Relaxed structures from a DFT study of F on P's site in GaAl3P4 (P-43m)

They can include metastable forms and reference structures, such as a clean host or a free molecule. Learned potentials proposed many of the starting structures, and made any amorphous part.

A periodic cell (Al18FGa6P23, charge -2), relaxed in r2SCAN with forces of up to 0.28 eV/Å left:
48
Lattice="-5.4726 -5.4726 5.4726 -5.4726 5.4726 5.4726 -5.4726 0 -10.9453" pbc="T T T"
Al -8.134 -0.011 -8.242
P -6.737 1.418 -6.972
Al -8.211 2.685 -5.563
Ga -10.582 -5.157 -5.531
Ga -5.565 -0.027 -5.498
Al -8.74 -2.812 -5.217
P -12.199 4.179 -4.17
P -12.262 -1.426 -4.138
P -6.928 -1.42 -4.149
P -9.606 1.351 -4.122
P -4.154 1.36 -4.135
Al -10.502 -2.801 -3.082
F -9.531 -4.466 -2.812
Al -5.515 -2.725 -2.774
Al -13.638 -0.063 -2.753
Al -8.239 -0.04 -2.756
Al -2.756 0.019 -2.771
Al -5.519 2.743 -2.763
Al -11.047 2.698 -2.724
P -9.617 -1.368 -1.368
P -4.107 -1.385 -1.408
P -6.859 1.353 -1.391
P -6.821 -4.102 -1.319
P -12.494 1.401 -1.269
P -9.634 3.953 -1.267
Al -8.249 -2.718 0.002
Ga -11.036 0.003 -0.033
Ga -5.464 -0.008 -0.043
Al -8.218 2.649 0.051
P -6.853 -1.352 1.332
P -4.089 1.341 1.323
P -6.851 4.09 1.349
P -12.425 -1.348 1.376
P -9.62 1.313 1.395
Al -5.486 -2.722 2.694
Al -8.225 -0.019 2.741
Al -5.457 2.704 2.688
Al -13.68 -0.134 3.002
P -6.862 -4.096 4.013
P -4.113 -1.347 4.038
P -4.09 4.034 4.012
P -9.593 -1.395 4.091
P -6.864 1.381 4.068
Al -8.183 -2.757 5.43
Ga -5.495 -0.02 5.419
Ga -10.9 0.003 5.493
Al -8.151 2.793 5.477
P -9.527 1.381 6.84

A periodic cell (Al18FGa6P23, charge -2), relaxed in r2SCAN with forces of up to 0.44 eV/Å left:
48
Lattice="-5.4726 -5.4726 5.4726 -5.4726 5.4726 5.4726 -5.4726 0 -10.9453" pbc="T T T"
P -6.704 -1.247 -9.636
Al -8.19 -0.116 -8.167
P -6.893 1.34 -6.802
P -9.498 -1.544 -6.701
Ga -10.543 -5.17 -5.568
Ga -5.512 -0.082 -5.495
Ga -10.883 -0.05 -5.501
Al -8.232 2.719 -5.457
Al -8.415 -3.431 -5.105
P -6.934 -1.5 -4.156
P -4.116 1.308 -4.124
P -9.593 1.362 -4.079
F -10.013 -3.45 -3.443
Al -8.177 -0.033 -2.783
Al -2.711 -0.004 -2.757
Al -5.444 2.705 -2.756
Al -5.492 -2.703 -2.729
Al -13.672 0.015 -2.733
Al -10.956 2.791 -2.735
Al -11.13 -2.53 -2.516
P -9.507 4.248 -1.528
P -4.072 -1.37 -1.378
P -12.314 1.369 -1.36
P -6.838 1.361 -1.392
P -9.536 -1.315 -1.3
Al -8.216 2.818 -0.098
Al -8.2 -2.771 0.013
Ga -10.93 0.043 0.01
Ga -5.466 -0.015 -0.02
P -12.249 -1.42 1.34
P -6.812 4.09 1.347
P -6.841 -1.362 1.369
P -4.085 1.296 1.379
P -9.561 1.443 1.356
Al -13.543 0.274 2.408
Al -8.209 0.028 2.722
Al -5.452 2.69 2.705
Al -5.466 -2.702 2.772
P -6.855 -4.101 4.048
P -4.067 4.024 4.021
P -9.559 -1.378 4.1
P -12.274 1.368 4.124
P -6.82 1.357 4.111
Al -8.193 -2.786 5.462
Ga -10.899 0.026 5.488
Al -8.117 2.805 5.501
P -6.877 -1.34 6.817
P -9.536 1.43 6.861

A periodic cell (Al18FGa6P23, charge +2), relaxed in r2SCAN:
48
Lattice="-5.4726 -5.4726 5.4726 -5.4726 5.4726 5.4726 -5.4726 0 -10.9453" pbc="T T T"
P -6.886 1.322 -6.822
P -9.569 -1.501 -6.729
Ga -10.929 -0.013 -5.477
Ga -5.431 -0.006 -5.493
Al -8.096 -2.834 -5.379
Al -8.24 2.721 -5.438
F -8.743 -4.097 -4.12
P -6.792 -1.379 -4.109
P -9.587 1.35 -4.096
Al -8.17 0.007 -2.778
Al -2.768 -0.012 -2.777
Al -10.919 2.736 -2.737
Al -11.255 -2.446 -2.431
P -9.547 4.212 -1.5
P -6.81 -4.075 -1.393
P -9.504 -1.381 -1.389
P -4.084 -1.365 -1.369
P -12.292 1.343 -1.376
P -6.838 1.368 -1.393
Al -8.2 2.784 -0.079
Al -8.182 -2.768 0.014
Ga -10.894 0.002 -0.014
Ga -5.493 -0.022 -0.018
P -12.297 -1.363 1.321
P -9.546 1.398 1.318
P -6.852 4.106 1.346
P -9.585 -4.098 1.353
P -6.833 -1.386 1.374
P -1.416 -1.41 1.412
P -4.135 1.314 1.393
Al -13.568 0.102 2.628
Al -5.459 -2.75 2.729
Al -10.945 -2.734 2.73
Al -8.203 0.001 2.71
Al -10.888 2.743 2.728
Al -5.512 2.702 2.703
Al -2.805 -0.055 2.782
P -6.884 -4.08 4.088
P -9.567 -1.377 4.086
P -6.838 1.335 4.103
P -4.095 4.082 4.082
Ga -5.803 5.164 5.183
Ga -10.954 -0.029 5.44
Al -8.281 -2.772 5.496
Al -8.231 2.69 5.452
P -6.884 -1.367 6.812
P -9.608 1.354 6.817
Al -8.241 0.038 8.188

A periodic cell (Al18FGa6P23, charge +2), relaxed in HSE06:
48
Lattice="-5.4726 -5.4726 5.4726 -5.4726 5.4726 5.4726 -5.4726 0 -10.9453" pbc="T T T"
P -6.862 1.344 -6.815
Al -7.888 -2.442 -5.791
Ga -10.95 -0.014 -5.457
Ga -5.485 0.008 -5.428
Al -8.212 2.744 -5.446
P -12.207 -1.499 -4.093
P -9.565 1.349 -4.12
P -6.851 -1.38 -4.04
F -9.598 -4.1 -3.272
Al -2.805 -0.001 -2.772
Al -10.904 2.718 -2.769
Al -8.242 0.012 -2.706
Al -5.548 2.792 -2.722
Al -10.858 -2.837 -2.62
P -4.116 -1.38 -1.372
P -12.286 1.32 -1.416
P -6.866 1.374 -1.369
P -6.86 -4.081 -1.333
P -9.569 -1.377 -1.33
P -9.625 4.105 -1.347
Ga -10.954 -0.011 0.042
Ga -5.498 -0.016 -0.02
Al -8.221 2.731 0.006
Al -8.205 -2.722 0.051
P -4.126 1.364 1.332
P -9.634 -4.055 1.385
P -6.826 -1.374 1.395
P -1.4 -1.397 1.392
P -12.443 -1.258 1.405
P -9.575 1.355 1.373
P -6.873 4.104 1.375
Al -5.44 -2.78 2.684
Al -8.209 -0.012 2.746
Al -2.765 0.044 2.706
Al -5.506 2.695 2.699
Al -10.93 2.694 2.754
Al -13.791 0.101 2.856
P -6.875 -4.084 4.052
P -9.582 -1.377 4.1
P -4.126 -1.368 4.068
P -6.84 1.349 4.116
P -4.074 4.06 4.053
Ga -5.787 5.154 5.135
Al -8.223 -2.742 5.476
Ga -10.965 -0.037 5.463
Al -8.241 2.7 5.451
P -9.559 1.309 6.821
Al -8.166 -0.06 8.146

A periodic cell (Al18FGa6P23, charge +1, net moment 1 μB), relaxed in HSE06 with forces of up to 0.12 eV/Å left:
48
Lattice="-5.4726 -5.4726 5.4726 -5.4726 5.4726 5.4726 -5.4726 0 -10.9453" pbc="T T T"
P -6.924 1.349 -6.81
P -9.627 4.155 -6.789
P -9.592 -1.483 -6.709
Ga -5.46 0.022 -5.5
Al -8.092 -2.807 -5.384
Al -8.265 2.754 -5.448
F -8.633 -4.08 -4.106
P -6.805 -1.347 -4.095
P -9.608 1.369 -4.089
Al -8.211 0.009 -2.757
Al -11.154 -2.669 -2.663
Al -2.779 0.004 -2.747
Al -5.49 2.742 -2.736
Al -10.943 2.766 -2.736
P -9.55 4.225 -1.487
P -6.823 -4.063 -1.371
P -9.57 -1.422 -1.434
P -12.294 1.362 -1.379
P -6.866 1.38 -1.377
P -4.112 -1.35 -1.349
Al -8.223 2.798 -0.057
Al -8.213 -2.738 0.004
Ga -0.225 -0.057 -0.039
Ga -10.912 -0.019 -0.039
Ga -5.507 0.012 0.015
P -12.303 -1.367 1.329
P -9.573 1.396 1.324
P -9.596 -4.086 1.356
P -6.863 -1.366 1.385
P -1.453 -1.393 1.426
P -4.147 1.356 1.426
P -6.872 4.119 1.37
Al -13.565 0.106 2.638
Al -8.229 0.019 2.728
Al -10.911 2.756 2.737
Al -5.504 -2.736 2.764
Al -2.821 -0.05 2.81
Al -5.519 2.758 2.762
P -6.924 -4.07 4.102
P -9.604 -1.357 4.099
P -6.865 1.367 4.122
Al -8.288 -2.739 5.5
Ga -10.968 -0.003 5.476
Ga -5.5 -0.007 5.493
Al -8.252 2.721 5.481
P -6.927 -1.343 6.842
P -9.628 1.378 6.858
Al -8.265 0.037 8.232

A periodic cell (Al18FGa6P23), relaxed in HSE06 with forces of up to 0.10 eV/Å left:
48
Lattice="-5.4726 -5.4726 5.4726 -5.4726 5.4726 5.4726 -5.4726 0 -10.9453" pbc="T T T"
P -6.954 1.368 -6.842
P -9.627 -1.515 -6.676
Ga -5.466 0.06 -5.545
Al -8.303 2.795 -5.503
Al -8.032 -2.805 -5.413
Ga -11.102 -5.072 -5.053
F -8.376 -4.079 -4.104
P -6.776 -1.324 -4.119
P -9.606 1.375 -4.116
Al -11.116 -3.02 -3.019
Al -8.248 -0.031 -2.773
Al -5.487 2.721 -2.752
Al -10.945 2.788 -2.774
Al -2.773 0.004 -2.725
P -9.632 -1.563 -1.589
P -9.533 4.237 -1.509
P -6.796 -4.064 -1.357
P -12.266 1.354 -1.421
P -6.88 1.355 -1.396
P -4.131 -1.349 -1.341
P -15.213 -1.166 -1.153
Ga -10.893 -0.101 -0.142
Al -8.222 2.792 -0.067
Al -8.24 -2.722 -0.049
Ga -5.512 0.034 0.046
P -9.579 -4.092 1.341
P -12.276 -1.403 1.293
P -9.589 1.359 1.273
P -6.879 -1.376 1.376
P -1.461 -1.355 1.419
P -6.874 4.111 1.383
P -4.161 1.389 1.478
Al -13.486 0.08 2.634
Al -8.236 0.027 2.719
Al -10.902 2.748 2.714
Al -5.546 -2.764 2.791
Al -2.848 -0.089 2.844
Al -5.503 2.831 2.855
P -6.945 -4.091 4.141
P -9.629 -1.348 4.09
P -6.877 1.372 4.136
Al -8.311 -2.722 5.487
Ga -10.959 0.005 5.504
Ga -5.543 -0.031 5.529
Al -8.252 2.741 5.505
P -6.968 -1.365 6.877
P -9.617 1.375 6.889
Al -8.305 -0.01 8.296

A periodic cell (Al18FGa6P23, charge -1, net moment 1 μB), relaxed in HSE06 with forces of up to 0.13 eV/Å left:
48
Lattice="-5.4726 -5.4726 5.4726 -5.4726 5.4726 5.4726 -5.4726 0 -10.9453" pbc="T T T"
Al -8.185 -0.104 -8.211
P -6.751 1.334 -6.954
P -9.527 -1.474 -6.775
Al -8.164 2.664 -5.551
Ga -5.416 -0.05 -5.538
Al -8.3 -2.904 -5.194
P -6.824 -1.372 -4.123
P -4.067 1.308 -4.105
P -9.57 1.35 -4.123
F -9.74 -2.81 -3.975
Al -8.184 0 -2.751
Al -5.498 -2.754 -2.733
Al -10.993 -2.507 -2.72
Al -2.665 -0.002 -2.679
Al -10.983 2.689 -2.708
Al -5.45 2.688 -2.749
P -9.525 4.143 -1.524
P -4.087 -1.404 -1.383
P -6.83 1.353 -1.36
P -9.541 -1.328 -1.312
P -12.389 1.357 -1.299
Al -8.232 2.764 -0.062
Al -8.184 -2.799 -0.02
Ga -10.975 -0.005 0.023
Ga -5.455 -0.042 -0.001
Ga -16.103 -0.033 0.302
P -12.293 -1.463 1.331
P -6.836 -1.412 1.367
P -4.083 1.311 1.38
P -9.581 1.382 1.355
P -6.858 4.073 1.36
Al -13.794 0.102 2.3
Al -8.219 -0.026 2.71
Al -5.471 2.701 2.715
Al -5.486 -2.773 2.789
P -12.401 1.295 3.988
P -9.578 -1.399 4.1
P -6.849 1.339 4.08
P -4.107 4.03 4.091
P -6.723 -4.193 4.224
Ga -11.006 -0.013 5.428
Ga -5.457 -0.033 5.438
Al -8.189 -2.797 5.455
Al -8.217 2.69 5.477
P -6.931 -1.303 6.817
P -9.633 1.351 6.831
P -6.839 4.017 6.832
Al -8.28 0.009 8.238

A periodic cell (Al18FGa6P23, charge -2), relaxed in HSE06 with forces of up to 0.12 eV/Å left:
48
Lattice="-5.4726 -5.4726 5.4726 -5.4726 5.4726 5.4726 -5.4726 0 -10.9453" pbc="T T T"
Al -8.202 -0.146 -8.198
P -6.812 1.319 -6.914
P -9.492 -1.546 -6.723
Ga -5.5 -0.113 -5.522
Al -8.201 2.664 -5.512
Al -8.497 -3.412 -4.997
P -6.922 -1.512 -4.174
P -12.196 4.17 -4.172
P -9.59 1.336 -4.096
P -4.122 1.278 -4.136
F -9.904 -2.829 -3.878
Al -8.167 -0.055 -2.793
Al -2.715 -0.019 -2.752
Al -5.448 2.678 -2.763
Al -5.5 -2.724 -2.737
Al -13.72 0.023 -2.694
Al -10.982 2.745 -2.726
Al -11.084 -2.479 -2.63
P -9.507 4.197 -1.537
P -4.073 -1.4 -1.382
P -6.844 1.342 -1.394
P -9.53 -1.333 -1.301
P -12.369 1.365 -1.298
Al -8.225 2.785 -0.092
Al -8.2 -2.801 0.009
Ga -10.953 0.011 0.013
Ga -5.471 -0.041 -0.031
Ga -16.05 0.227 -0.033
P -12.265 -1.464 1.33
P -6.826 4.065 1.348
P -6.85 -1.385 1.36
P -4.09 1.276 1.364
P -9.573 1.413 1.352
Al -13.549 0.211 2.43
Al -8.219 0.003 2.714
Al -5.462 2.662 2.698
Al -5.478 -2.71 2.782
P -4.091 3.99 4.036
P -6.852 -4.131 4.067
P -9.573 -1.395 4.091
P -12.27 1.331 4.126
P -6.838 1.338 4.1
Ga -5.426 -0.071 5.424
Al -8.211 -2.799 5.451
Ga -10.905 0.002 5.499
Al -8.139 2.764 5.502
P -6.952 -1.297 6.806
P -9.565 1.417 6.871

A periodic cell (Al18FGa6P23, charge +2), relaxed in DD-RSH-CAM with forces of up to 0.25 eV/Å left:
48
Lattice="-5.4726 -5.4726 5.4726 -5.4726 5.4726 5.4726 -5.4726 0 -10.9453" pbc="T T T"
P -6.862 1.345 -6.817
Al -7.892 -2.447 -5.791
Ga -10.951 -0.013 -5.456
Ga -5.488 0.005 -5.424
Al -8.209 2.745 -5.446
P -12.206 -1.504 -4.09
P -9.561 1.352 -4.119
P -6.86 -1.389 -4.036
F -9.598 -4.1 -3.267
Al -2.804 0.001 -2.77
Al -10.903 2.718 -2.769
Al -8.242 0.012 -2.707
Al -10.854 -2.845 -2.624
P -4.112 -1.383 -1.375
P -12.286 1.32 -1.42
P -6.869 1.377 -1.373
P -9.625 4.104 -1.35
P -6.867 -4.078 -1.34
P -9.566 -1.384 -1.336
Ga -10.953 -0.014 0.041
Ga -5.498 -0.016 -0.02
Al -8.221 2.733 0.004
Al -8.205 -2.722 0.051
P -4.124 1.367 1.335
P -9.632 -4.052 1.389
P -6.828 -1.377 1.398
P -1.4 -1.397 1.398
P -12.449 -1.257 1.408
P -9.571 1.357 1.374
P -6.876 4.103 1.378
Al -5.438 -2.781 2.684
Al -11.023 -2.678 2.75
Al -8.208 -0.011 2.746
Al -2.766 0.045 2.706
Al -5.505 2.698 2.7
Al -10.93 2.693 2.753
Al -13.8 0.106 2.852
P -6.876 -4.078 4.051
P -9.579 -1.379 4.098
P -4.126 -1.369 4.065
P -6.842 1.353 4.113
P -4.067 4.058 4.052
Ga -5.78 5.161 5.141
Al -8.223 -2.741 5.477
Ga -10.968 -0.036 5.461
Al -8.239 2.702 5.454
P -9.555 1.31 6.822
Al -8.164 -0.061 8.144

A periodic cell (Al18FGa6P23, charge +1, net moment 1 μB), relaxed in DD-RSH-CAM with forces of up to 0.12 eV/Å left:
48
Lattice="-5.4726 -5.4726 5.4726 -5.4726 5.4726 5.4726 -5.4726 0 -10.9453" pbc="T T T"
P -6.934 1.348 -6.81
P -9.594 -1.5 -6.698
Ga -5.461 0.026 -5.5
Al -8.09 -2.829 -5.367
Al -8.267 2.756 -5.444
F -8.589 -4.085 -4.108
P -6.809 -1.354 -4.096
P -9.605 1.374 -4.084
Al -8.212 0.006 -2.758
Al -11.17 -2.672 -2.662
Al -2.775 0.005 -2.747
Al -5.495 2.741 -2.735
Al -10.943 2.769 -2.734
P -9.551 4.237 -1.499
P -6.822 -4.063 -1.378
P -9.566 -1.436 -1.443
P -4.104 -1.354 -1.352
P -12.296 1.365 -1.379
P -6.871 1.378 -1.377
P -15.096 -1.308 -1.309
Al -8.228 2.802 -0.064
Al -8.211 -2.743 0.003
Ga -10.909 -0.024 -0.047
Ga -5.504 0.009 0.014
Ga -0.23 -0.042 -0.028
P -12.303 -1.365 1.329
P -9.573 1.398 1.319
P -9.594 -4.084 1.362
P -6.867 -1.367 1.386
P -1.454 -1.389 1.433
P -4.149 1.358 1.433
P -6.876 4.114 1.369
Al -13.562 0.122 2.62
Al -8.231 0.021 2.725
Al -10.909 2.758 2.736
Al -5.503 -2.736 2.762
Al -2.829 -0.056 2.817
Al -5.518 2.762 2.766
P -6.927 -4.061 4.101
P -9.606 -1.358 4.093
P -6.865 1.366 4.12
Al -8.296 -2.738 5.498
Ga -10.969 -0.003 5.476
Ga -5.497 -0.008 5.499
Al -8.246 2.722 5.483
P -6.935 -1.347 6.84
P -9.623 1.381 6.857
Al -8.265 0.04 8.231

A periodic cell (Al18FGa6P23), relaxed in DD-RSH-CAM with forces of up to 0.29 eV/Å left:
48
Lattice="-5.4726 -5.4726 5.4726 -5.4726 5.4726 5.4726 -5.4726 0 -10.9453" pbc="T T T"
P -6.958 1.373 -6.845
P -9.624 -1.52 -6.675
Ga -5.468 0.059 -5.545
Al -8.304 2.795 -5.503
Al -8.035 -2.812 -5.409
Ga -11.091 -5.072 -5.053
F -8.373 -4.078 -4.104
P -6.782 -1.329 -4.117
P -9.604 1.378 -4.113
Al -11.112 -3.017 -3.016
Al -8.248 -0.031 -2.773
Al -5.488 2.722 -2.753
Al -10.945 2.789 -2.773
Al -2.772 0.003 -2.724
P -9.629 -1.565 -1.591
P -9.53 4.238 -1.513
P -6.801 -4.062 -1.362
P -12.269 1.357 -1.423
P -6.882 1.358 -1.399
P -4.129 -1.352 -1.343
P -15.213 -1.168 -1.155
Ga -10.892 -0.101 -0.143
Al -8.222 2.793 -0.069
Al -8.241 -2.723 -0.048
Ga -5.512 0.035 0.046
P -9.577 -4.091 1.344
P -12.28 -1.404 1.294
P -9.588 1.363 1.276
P -6.881 -1.38 1.379
P -1.459 -1.355 1.419
P -6.877 4.109 1.384
P -4.157 1.391 1.482
Al -13.49 0.085 2.626
Al -8.237 0.027 2.718
Al -10.903 2.748 2.713
Al -5.545 -2.764 2.792
Al -2.846 -0.091 2.845
Al -5.504 2.831 2.854
P -6.943 -4.093 4.141
P -9.627 -1.351 4.087
P -6.878 1.374 4.133
Al -8.31 -2.722 5.487
Ga -10.96 0.006 5.503
Ga -5.544 -0.032 5.531
Al -8.25 2.742 5.505
P -6.971 -1.368 6.882
P -9.614 1.379 6.892
Al -8.306 -0.008 8.296

A periodic cell (Al18FGa6P23, charge -1, net moment 1 μB), relaxed in DD-RSH-CAM with forces of up to 0.24 eV/Å left:
48
Lattice="-5.4726 -5.4726 5.4726 -5.4726 5.4726 5.4726 -5.4726 0 -10.9453" pbc="T T T"
Al -8.183 -0.103 -8.207
P -6.746 1.338 -6.961
P -9.522 -1.476 -6.772
Al -8.162 2.659 -5.551
Ga -5.415 -0.045 -5.533
Al -8.309 -2.907 -5.186
P -6.828 -1.379 -4.125
P -9.566 1.349 -4.118
P -4.06 1.311 -4.092
F -9.74 -2.806 -3.986
Al -8.179 -0.001 -2.752
Al -5.456 2.69 -2.754
Al -5.497 -2.75 -2.732
Al -10.977 -2.517 -2.74
Al -2.661 -0.011 -2.677
Al -10.984 2.688 -2.711
P -9.529 4.139 -1.523
P -4.089 -1.401 -1.375
P -6.829 1.354 -1.361
P -9.538 -1.334 -1.321
P -12.394 1.363 -1.298
Al -8.229 2.765 -0.063
Al -8.187 -2.801 -0.02
Ga -10.976 -0.006 0.019
Ga -5.463 -0.044 0.011
Ga -16.114 -0.029 0.3
P -12.302 -1.462 1.33
P -6.844 -1.425 1.379
P -4.082 1.312 1.389
P -9.585 1.389 1.351
P -6.852 4.071 1.358
Al -13.798 0.102 2.304
Al -8.224 -0.022 2.704
Al -5.469 2.705 2.719
Al -5.482 -2.775 2.793
P -12.404 1.299 3.984
P -9.569 -1.409 4.091
P -6.85 1.338 4.073
P -4.102 4.036 4.096
P -6.728 -4.19 4.225
Ga -11.002 -0.016 5.419
Ga -5.457 -0.031 5.438
Al -8.19 -2.796 5.464
Al -8.215 2.689 5.473
P -6.93 -1.303 6.822
P -9.633 1.355 6.827
P -6.842 4.019 6.831
Al -8.279 0.015 8.237

A periodic cell (Al18FGa6P23, charge -2), relaxed in DD-RSH-CAM with forces of up to 0.27 eV/Å left:
48
Lattice="-5.4726 -5.4726 5.4726 -5.4726 5.4726 5.4726 -5.4726 0 -10.9453" pbc="T T T"
Al -8.202 -0.145 -8.198
P -6.809 1.323 -6.924
P -9.488 -1.547 -6.724
Ga -5.503 -0.115 -5.523
Al -8.198 2.66 -5.513
Al -8.506 -3.408 -4.994
P -6.929 -1.518 -4.175
P -12.194 4.174 -4.174
P -9.587 1.338 -4.093
P -4.123 1.278 -4.133
F -9.896 -2.827 -3.878
Al -8.167 -0.057 -2.794
Al -2.714 -0.02 -2.751
Al -5.45 2.677 -2.763
Al -5.503 -2.723 -2.736
Al -13.717 0.024 -2.691
Al -10.982 2.746 -2.726
Al -11.071 -2.485 -2.644
P -9.505 4.195 -1.54
P -4.071 -1.402 -1.383
P -6.848 1.344 -1.396
P -9.528 -1.337 -1.304
P -12.375 1.374 -1.297
Al -8.225 2.785 -0.092
Al -8.202 -2.803 0.011
Ga -10.955 0.013 0.012
Ga -5.472 -0.041 -0.029
Ga -16.053 0.229 -0.032
P -12.269 -1.468 1.331
P -6.828 4.063 1.35
P -6.853 -1.389 1.364
P -4.088 1.279 1.369
P -9.572 1.417 1.355
Al -13.55 0.209 2.428
Al -8.22 0.004 2.713
Al -5.463 2.664 2.7
Al -5.476 -2.709 2.785
P -4.09 3.991 4.04
P -6.852 -4.132 4.069
P -9.572 -1.398 4.088
P -12.275 1.333 4.124
P -6.841 1.34 4.097
Ga -5.425 -0.069 5.423
Al -8.212 -2.799 5.452
Ga -10.905 0.002 5.5
Al -8.138 2.765 5.502
P -6.952 -1.301 6.808
P -9.562 1.42 6.875

A periodic cell (Al18FGa6P23, charge +2), relaxed in HSE06:
48
Lattice="-5.4726 -5.4726 5.4726 -5.4726 5.4726 5.4726 -5.4726 0 -10.9453" pbc="T T T"
P -6.892 1.322 -6.818
P -9.563 -1.501 -6.727
Ga -10.93 -0.012 -5.48
Ga -5.43 -0.007 -5.496
Al -8.09 -2.835 -5.38
Al -8.243 2.719 -5.434
F -8.743 -4.095 -4.121
P -6.789 -1.378 -4.107
P -9.593 1.35 -4.093
Al -8.17 0.009 -2.78
Al -2.771 -0.01 -2.779
Al -10.919 2.74 -2.734
Al -11.265 -2.436 -2.42
P -9.539 4.212 -1.5
P -9.5 -1.379 -1.388
P -4.083 -1.365 -1.366
P -12.288 1.34 -1.379
P -6.841 1.369 -1.394
Al -8.201 2.784 -0.076
Al -8.181 -2.769 0.014
Ga -10.889 0.001 -0.011
Ga -5.497 -0.022 -0.019
P -12.295 -1.366 1.321
P -9.544 1.398 1.324
P -6.855 4.108 1.346
P -9.587 -4.098 1.35
P -6.833 -1.387 1.376
P -1.419 -1.414 1.411
P -4.132 1.309 1.391
Al -13.564 0.103 2.626
Al -10.945 -2.736 2.729
Al -5.459 -2.747 2.734
Al -8.199 0.002 2.712
Al -10.887 2.744 2.732
Al -5.51 2.702 2.695
Al -2.803 -0.057 2.781
P -6.889 -4.078 4.084
P -9.565 -1.378 4.083
P -6.835 1.342 4.101
P -12.281 1.396 4.082
P -4.091 4.073 4.076
Ga -5.812 5.152 5.168
Ga -10.951 -0.032 5.44
Al -8.281 -2.772 5.497
Al -8.234 2.688 5.454
P -6.887 -1.363 6.812
P -9.613 1.357 6.82
Al -8.244 0.041 8.187

A periodic cell (Al18FGa6P23, charge +2), relaxed in DD-RSH-CAM with forces of up to 0.15 eV/Å left:
48
Lattice="-5.4726 -5.4726 5.4726 -5.4726 5.4726 5.4726 -5.4726 0 -10.9453" pbc="T T T"
P -6.897 1.324 -6.819
P -9.558 -1.511 -6.724
Ga -10.929 -0.013 -5.48
Ga -5.43 -0.01 -5.496
Al -8.094 -2.85 -5.369
Al -8.244 2.719 -5.432
F -8.729 -4.1 -4.125
P -6.795 -1.386 -4.104
P -9.591 1.354 -4.087
Al -8.17 0.009 -2.782
Al -2.77 -0.008 -2.779
Al -10.919 2.742 -2.731
Al -11.268 -2.438 -2.422
P -9.534 4.215 -1.51
P -6.814 -4.073 -1.399
P -9.495 -1.388 -1.397
P -4.077 -1.367 -1.368
P -12.291 1.342 -1.381
P -6.844 1.374 -1.398
Al -8.202 2.787 -0.08
Al -8.181 -2.77 0.014
Ga -10.885 -0.002 -0.014
Ga -5.497 -0.022 -0.019
P -12.299 -1.368 1.322
P -9.54 1.404 1.325
P -6.859 4.105 1.349
P -9.585 -4.095 1.354
P -6.837 -1.392 1.38
P -1.422 -1.417 1.419
P -4.13 1.311 1.397
Al -13.568 0.115 2.611
Al -10.946 -2.734 2.728
Al -5.458 -2.746 2.736
Al -8.199 0.003 2.711
Al -10.885 2.745 2.732
Al -5.51 2.704 2.697
Al -2.805 -0.06 2.786
P -6.892 -4.071 4.082
P -9.562 -1.382 4.08
P -6.838 1.345 4.097
P -4.087 4.073 4.075
Ga -5.809 5.158 5.174
Ga -10.953 -0.031 5.437
Al -8.283 -2.773 5.498
Al -8.232 2.688 5.456
P -6.893 -1.365 6.814
P -9.611 1.361 6.823
Al -8.245 0.042 8.187

A periodic cell (Al18FGa6P23, charge +1, atomic moments summing to 0.3 μB), relaxed in r2SCAN with forces of up to 0.12 eV/Å left:
48
Lattice="-5.4726 -5.4726 5.4726 -5.4726 5.4726 5.4726 -5.4726 0 -10.9453" pbc="T T T"
P -6.794 -1.312 -9.62
P -6.86 1.361 -6.826
Al -8.121 -2.657 -5.689
Ga -5.514 -0.014 -5.452
Al -8.211 2.769 -5.47
P -12.184 -1.489 -4.127
P -6.895 -1.424 -4.101
P -9.562 1.374 -4.132
F -9.566 -4.075 -3.125
Al -2.773 0.013 -2.796
Al -10.926 2.755 -2.792
Al -8.22 0.014 -2.749
Al -10.858 -2.807 -2.613
P -4.099 -1.361 -1.406
P -12.282 1.343 -1.441
P -6.849 1.386 -1.4
P -9.619 4.108 -1.358
P -6.835 -4.073 -1.332
P -9.556 -1.344 -1.343
Al -8.204 -2.711 0.029
Ga -10.953 0.022 0.014
Ga -5.471 0.007 -0.047
Al -8.209 2.738 -0.017
P -9.637 -4.066 1.346
P -4.105 1.382 1.318
P -6.852 4.114 1.344
P -6.822 -1.345 1.356
P -12.425 -1.239 1.387
P -9.569 1.377 1.364
Al -5.442 -2.751 2.665
Al -11 -2.671 2.718
Al -8.199 0.01 2.722
Al -2.727 0.036 2.681
Al -10.943 2.724 2.732
Al -5.483 2.731 2.688
Al -13.769 0.104 2.867
P -6.853 -4.079 4.019
P -4.112 -1.349 4.027
P -9.568 -1.365 4.084
P -6.821 1.366 4.087
Al -8.193 -2.74 5.436
Al -8.179 2.757 5.433
Ga -10.922 -0.008 5.466
Ga -5.451 -0.003 5.452
P -9.515 1.35 6.804
Al -8.134 -0.059 8.127
P -9.53 -1.39 9.495
Ga -10.98 -0.048 10.73
